At the optB88-vdW//rev-vdW-DF2 level, the dissociation of adsorbed MoO(OH) into adsorbed MoO and OH on the Si-terminated Mo₅Si₃(110) surface (remark: this method puts whole depositions too far uphill) shows a reaction energy at infinite separation of the adsorbed species of 0.20 eV. At the r2SCAN level, an O atom (bonded to 3 In and 1 Zn at 2.15 to 2.39 Å) in amorphous In-Ga-Zn-O (In:Ga:Zn = 1:1:4) (quenched sample no. 4, free of defects) (remark: such values missed their lab check; a learned potential made the glass) shows a C_Q (e²qQ/h) of ¹⁷O of 1.43 MHz and an asymmetry parameter of the nuclear quadrupole interaction of 0.52. According to r2SCAN, Ru on Be's site in wurtzite BeO (P63mc) has a Bader charge of the Ru atom in charge state +3 of 1.97 e, a Bader charge of the Ru atom in charge state +2 of 1.70 e, a Bader charge of the Ru atom in charge state +1 of 1.40 e, a Bader charge of the Ru atom in charge state 0 of 1.04 e, a Bader charge of the Ru atom in charge state -1 of 0.60 e and a Bader charge of the Ru atom in charge state -2 of 0.00 e. According to HSE06 on r2SCAN geometries, an O atom (bonded to 3 In and 1 Ga; 2.79 Å from the defect) at an O vacancy holding one H (charge -1; as H on metal; the missing O was bonded to 2 In, 1 Ga and 1 Zn; nearest metals In at 1.5 Å, In at 1.8 Å, In at 2.6 Å, In at 2.8 Å and Ga at 3.4 Å) in amorphous In-Ga-Zn oxide (In:Ga:Zn = 2:3:1) (remark: such values missed their lab check; a learned potential made the glass; metals trap two of the electrons, and in HSE06 such forms are almost never as stable as charge +1) has a C_Q (e²qQ/h) of ¹⁷O of -3.62 MHz. According to harmonic free energies on RPBE//rev-vdW-DF2, surface-bound AlF on the (0001) facet of ruthenium (slab area 1.02 × 10⁻¹⁴ cm² per cell) (remark: not checked against measurements; rough, and ignores reactions) has a steady coverage at thermodynamic equilibrium under 10 Pa AlF at 200 °C of 11.8 per nm², a steady coverage at thermodynamic equilibrium under 10 Pa AlF at 300 °C of 11.8 per nm² and a steady coverage at thermodynamic equilibrium under 10 Pa AlF at 400 °C of 11.8 per nm². At the transition-state theory on PBE0-D3(BJ) on r2SCAN+rVV10 geometries level, one Ne atom in densified a-SiO₂ (remark: not checked against measurements; the glass is a bond-switching model; uncertain by an order of magnitude or more; a real film may be far more permeable) shows a median log10 gas permeability over 5 cells (mol·m⁻¹·s⁻¹·Pa⁻¹, dilute limit, 25 °C) of -30.9, a median log10 gas permeability over 5 cells (mol·m⁻¹·s⁻¹·Pa⁻¹, dilute limit, 200 °C) of -24.7, a median log10 gas permeability over 5 cells (mol·m⁻¹·s⁻¹·Pa⁻¹, dilute limit, 400 °C) of -21.5 and a median log10 gas permeability over 5 cells (mol·m⁻¹·s⁻¹·Pa⁻¹, dilute limit, 900 °C) of -18.2. At the r2SCAN+rVV10 level, the reaction OH* + aniline → NHPh* + H2O on a-Si₂N₂O with NH₂, OH and NH surface densities of 1.7, 3.4 and 3.4 nm⁻² (1.18 nm² of surface per supercell) (remark: its edge-sharing tetrahedra may be unusually reactive; one patch of a glass that a learned potential made; the slab has a lower form) shows a newly formed Si-N bond length in the product of 1.73 Å. At the HISS + one-dimensional multiphonon theory with HSE06 coupling level, C on O's site in beta-Ga2O3 (C2/m) (on the O site with 3 Ga neighbours at a mean 1.91 Å, net spin 0 μB at charge +4 and 1 μB at charge +3, in a metastable form at charge +4) (remark: it has rearranged away from the named sites; one charge is never the lowest (negative U); an unsure charge correction; from an extrapolated curve; near or past the s-wave limit, so it only shows fast capture; such values missed their lab check badly, and real capture can be far faster) shows a σn (direct multiphonon, 300 K, q = +4) of 1.6e-14 cm². According to PBE0-D3(BJ)/SMD//B3LYP-D4, the H₃O⁺-assisted cleavage of the Si–N bond of Si(NHSiH₃)(NH₂)₂-NH₂ (a Si3N4 model cluster) by HF in water (associative route in 1 M pre-associated etchant with 3 extra explicit solvent waters) (remark: this method missed its lab check) has a ΔG‡ of TS4 measured from the separated reactants (Si–F bond-forming step, 25 °C) of -68.8 kJ mol⁻¹, a G(INT4, adduct) − G(separated reactants) at 25 °C of -153.3 kJ mol⁻¹, a Gibbs free energy of the fifth transition state (Si–N bond cleavage) relative to the separated reactants at 25 °C of -117.7 kJ mol⁻¹ and a Gibbs free energy of the product complex relative to the separated reactants at 25 °C of -152.8 kJ mol⁻¹. According to rev-vdW-DF2, the clean MgO(100) surface with an adsorbed In_5 cluster (unreacted adsorbed state) (remark: the same calculation in r2SCAN+rVV10 missed its lab check) has an energy of the heaped or upright form less the flat-lying form of 0.10 eV. According to r2SCAN, polar orthorhombic HfO₂ (space group 29) with a cation-site Ce fraction of 6.25% (epitaxially strained to the (111) plane of the polar phase at +2% biaxial strain, in its own lowest-energy orientation, single Hf₃₀Ce₂O₆₄ SQS) (remark: not checked against measurements) has a total energy difference with respect to the Pca2_1 ferroelectric film of 0.0 meV per formula unit. According to harmonic transition-state theory on r2SCAN+rVV10//rev-vdW-DF2, the reaction Co(EtCp)* → Co(cyclo[C(CHCH3)CHCHCHCH])* + H* on Al/Co-terminated CoAl(110) (remark: the same calculation in rev-vdW-DF2 missed its lab check on barriers; the energy of spin polarization is rev-vdW-DF2's; the program warned about an electronic state; the slab's lower magnetic state isn't used) has a log10 k_fwd (s⁻¹) at 200 °C of 6.5, a log10 k_fwd (s⁻¹) at 300 °C of 7.6, a log10 k_fwd (s⁻¹) at 400 °C of 8.4 and a log10(k_rev/s⁻¹) at 300 °C, per site at unit coverages of 3.0. According to PBEsol, m-phase ZrO₂ (P21/c) containing gadolinium at 12.5% and tantalum at 12.5% of all cations (0 GPa, Zr₂₄Gd₄Ta₄O₆₄ quasirandom supercell, single configuration) (remark: not checked against measurements) has a direction-averaged optical permittivity of 5.32. At the r2SCAN-D4//ωB97X-D3(BJ) level, the gas-phase dissociative ionization e⁻ + SiF2(OSiMe3) → SiF2⁺ + OSiMe3 + 2 e⁻ (remark: not checked against measurements) shows a thermodynamic threshold energy at 0 K of 14.30 eV. At the HISS level, N on O's site in amorphous In-Zn oxide (In:Zn = 2:1) (remark: a learned potential made the glass; not checked against measurements, and a related check on crystals missed) shows a σ of ε(+1/-1) over sites of 0.30 eV and a SD over sites of the (+1/-1) CTL above the VBM of 0.29 eV. At the r2SCAN-D4/SMD//B3LYP-D4 level, the Ge–Sn oxidation reaction between HO₂⁻ and the GeH₃–SnH₃ molecular cluster model of GeSn in aqueous solution (alternative path (not the lowest found) via multi-step oxidation, 3 extra explicit waters, 1 M etchant) (remark: this method missed its lab check) shows a free energy of activation ΔG_act (25 °C, max. rise from reactants or any prior minimum) of 68.7 kJ mol⁻¹. According to r2SCAN on r2SCAN+rVV10 geometries, a C atom (bonded to H and 2 C; one of 3 alike) of intact adsorbed pyridine on hydroxylated (1̄11) face of monoclinic-phase HfO₂ bearing 2.3 terminal and 2.3 bridging OH groups per square nanometer (coverage = 0.76/nm2) has a ground-state q_Bader(C) of 0.04 e, a Bader atomic charge q(C) in the core-hole final state, hole charge counted of -1.26 e, a Bader electrons gained by the adsorbate upon core-hole creation (overestimates the charge transfer) of 0.14 and a CLS_max − CLS_min for C 1s over like atoms (initial state) of 0.37 eV. At the HISS level, Ir on Si's site in beta-Si3N4 (P63/m) (net spin 1 μB at charge -2 and 0 μB at charge -3, in a metastable form at charge -2) (remark: the spin is unsure; one vibration describes it poorly; such barriers missed their lab check, and real ones can be far lower) shows a classical electron-capture energy barrier from the crossing of the configuration-coordinate curves, initial charge -2 of 0.33 eV and a Marcus barrier for electron capture in charge state -2 of 0.02 eV. According to HSE06-D3(BJ)//r2SCAN+rVV10, the reaction H* + H* → H2(g) (recombinative desorption) at the two atoms of one dimer (Si-H and Si-H) on H-covered Si(001)-2×1, with one Sb atom in the nearest like top site that isn't bonded to the site (no H on Sb, 2.36 nm² cell) (remark: r2SCAN+rVV10 missed its lab check on barriers) has a reaction barrier of 2.64 eV and an energy barrier of the reverse surface reaction, from adsorbed products of 0.53 eV. According to ωB97M-V/SMD//B3LYP-D4 with 12 explicit outer waters plus a DLPNO-CCSD(T) correction found without them, the dissociation of aqueous [InF(H₂O)₅]²⁺ into [InF(OH)(H₂O)₄]⁺ and H⁺ (remark: the same calculation in ωB97M-V/SMD missed its lab check; the method's mean absolute error on like measurements is 1.9 log units) has a pK_a at 25 °C of 3.9. According to ωB97M(2)//PBE0-D3(BJ), the gas-phase reaction SiMe3(NEt2) + NH3 → SiMe2(NH2)(NEt2) + CH4 has a ΔH_rxn at 298 K of -66.8 kJ mol⁻¹. At the r2SCAN+rVV10//rev-vdW-DF2 level, CHOH_ad → COH_ad + H_ad on the (010) facet of ScSi terminated by both Sc and Si (axis lengths c < a < b) (remark: the same calculation in rev-vdW-DF2 missed its lab check) shows a forward activation barrier from the adsorbed reactant of 1.04 eV. At the TASK on r2SCAN geometries level, SnO₂ (P42/mnm) at a substitutional F doping level of 8.6×10²⁰/cm³ (1.56% of O positions) (periodically repeated neutral dopants, lattice constants fixed at the undoped r2SCAN values, no SOC) (remark: the same calculation in HSE06 missed its lab check) shows a computed change in Eg on adding as many electrons to the undoped host in jellium of -0.013 eV, an optical band gap widening (undoped host, same electron concentration, jellium background) of 1.193 eV, an electron optical mass in the jellium-doped pure host at equal carrier density of 0.387 m_e and an unscreened plasma energy ħω_p of the undoped host at the same electron density in jellium of 1.75 eV. According to non-spin-polarized r2SCAN+rVV10//rev-vdW-DF2, the IrH(CO)₃* + H* → Ir(CO)₃* + H₂* step on the (111) surface of Ir (remark: the same calculation in rev-vdW-DF2 missed its lab check; these minima needn't be the lowest) has a forward activation energy from the local minimum immediately preceding the transition state of 1.086 eV and a transition-state energy relative to the local minimum just after it on the reaction path of 0.078 eV. At the r2SCAN level, one C atom captured by the Al monovacancy in Al₃Ti (I4/mmm) (the lowest of the inequivalent Al sites, C next to 2 Ti and 3 Al, including the vacancy's formation, C taken from diamond, removed Al referred to the pure element) (remark: not checked against measurements) shows a solution energy without ZPE correction of 2.37 eV. According to PBEsol, molybdenum-doped monoclinic ZrO₂, S.G. P21/c, cation-site fractions 12.5% Mo and 6.25% compensating vacancies (0 GPa, Zr₂₆Mo₄O₆₄ quasirandom supercell, single configuration) has a direction-averaged clamped-strain static permittivity of 22.8, a lowest principal clamped static permittivity ε^S of 18.3, an ε2^S (static, ε1^S ≤ ε2^S ≤ ε3^S, principal values) of 24.8 and a largest principal static εr at constant strain of 25.5. At the r2SCAN+rVV10 level, H2 adsorbed on hydroxylated monoclinic ZrO2(-111), with 4.5 bridging OH per nm², carrying the product of O-H* + MoO2Cl2 → O-MoO2Cl* + HCl (1.33 nm² of surface per supercell) (remark: not checked against measurements; the precursor's own reaction is doubtful) shows an energy of molecular adsorption, with negative values meaning bound of -0.19 eV. According to transition-state theory on r2SCAN+rVV10, the reaction Si-CH3 + NH3 → Si-NH2 + CH4 of one molecule with one Si-CH3 bond in amorphous hydrogenated silicon carbide (a-SiC:H) containing 42 at.% hydrogen (Si₄₀C₄₄H₆₀ model) (at one typical 1.89 Å bond of the attacked SiC4 unit, leaving-group C attached to 3 H and 1 Si, its other bonds at 104°, 109° and 122° to this one) (remark: not checked against measurements; the glass is a bond-switching model; no tunnelling or back reaction) has a log10 of the pre-exponential factor in s⁻¹ at 900 °C, including the zero-point contribution of 11.1. According to HSE06, a substitutional chlorine impurity (Cl_O) in amorphous In-Ga-Zn-O of composition In:Ga:Zn = 2:1:2 (n-type limit (EF at the CBM), chemical potentials set by ½Cl₂ and ½O₂, original first shell of the O site: Zn at 1.98 Å, In at 2.08 and 2.09 Å) (remark: a learned potential made the glass; not checked against measurements; one site in one model; the ion has left its site, so it's more like an interstitial near a neutral vacancy) has a formation energy in charge state -1 of 2.13 eV. At the HSE06 on r2SCAN geometries level, a Zn atom (bonded to 4 O at 1.96 to 2.17 Å) in amorphous indium-zinc oxide (1:3 In:Zn) (quenched sample no. 1, free of defects) (remark: such values missed their lab check; a learned potential made the glass) shows a QCC C_Q for Zn-67 of 45.1 MHz. According to r2SCAN, Ru at the Ti position (RuTi) in tetragonal BaO₃Ti (P4mm) (remark: the perfect host is probably unstable at 0 K) has a r_min(Ru–O), charge state q = +1 of 1.90 Å, a Ru dopant offset from the lattice site at q = +1 of 0.11 Å, a r_min(Ru–O), charge state q = 0 of 1.94 Å, a Ru dopant offset from the lattice site at q = 0 of 0.11 Å, a r_min(Ru–O), charge state q = -1 of 2.04 Å and a Ru dopant offset from the lattice site at q = -1 of 0.12 Å. At the r2SCAN level, the N-N pair (NO–NO) in GaInO₄Zn (P2/m) (Ga and Zn ordered in rows, charge -1, C1 symmetry, local vibrational mode: the 2nd highest of 2) (remark: its lab check passed, but had no case like this; may lie within the host's longitudinal optical band) shows a harmonic vibrational frequency of 709 cm⁻¹.